Simulation summary

* Ba2Sb(100) surface (space group I4/mmm, tetragonal), 7.9 Å thick film: DFT-PBE workfunction 2.59 eV
* Se(110) surface (space group Pbam, orthorhombic), 18.1 Å thick film: r2SCAN+D4 workfunction 5.09 eV [measured: Se (gray, P3121): work function 5.9 eV (listed as electronic, not thermal, work function)]
* SnSi2(110) surface (space group I41/amd, tetragonal), 7.0 Å thick film: DFT (LDA) workfunction 4.46 eV
* BiSbTe3, V_Bi[0] defect in a sheet, 20-atom host supercell: PBE+D3(BJ) (remark: doubtful: the cell, or its vacuum, may be too small for this result) workfunction 4.63 eV
* MoTaGe2Si2, (100)-oriented film, ~8 Å thick, indexed on the ordered crystal's axes: DFT-PBEsol workfunction 4.25 eV
* SiAl2(10-10) surface (space group P-3m1, trigonal), 7.4 Å thick film: PBE+D3 workfunction 4.28 eV
* ordered Sc2S1.5Se1.5, Pb_Sc defect (next to 4 S and 2 Se) in a sheet, sublattice concentration 1/8: DFT-PBE (remark: doubtful) workfunction 5.89 eV
* TiNbO4, (100) film, about 10 Å thick ({110} on the underlying tetragonal axes), with Se for the outermost O: RPBE workfunction 4.93 eV
* MoHf(010) surface (space group Cmmm, orthorhombic), 9.8 Å thick film: rev-vdW-DF2 workfunction 4.26 eV
* ordered Ta0.5Nb0.5As0.5P0.5(100) surface (space group Imm2, orthorhombic), 5.0 Å thick film: DFT-PBE workfunction 4.74 eV
* rock-salt CdO(110) surface, 8.5 Å thick film: DFT-PBEsol workfunction 4.91 eV
* CuIr2(101) surface (space group I4/mcm, tetragonal), 7.1 Å thick film: DFT-PBEsol workfunction 4.80 eV
* rutile-type IrO2(110) surface, 16.0 Å thick film: DFT-PBE workfunction 5.99 eV
* GeSb(001) surface (space group Fm-3m, cubic), 5.7 Å thick film: DFT (LDA) workfunction 4.79 eV
* Ag, (0001)-oriented film, thickness ~7 Å, Ni replacing the outermost Ag atoms: RPBE workfunction 4.56 eV
* B2 FeCo(110) surface (space group Pm-3m, cubic), 8.0 Å thick film: DFT-r2SCAN workfunction 4.92 eV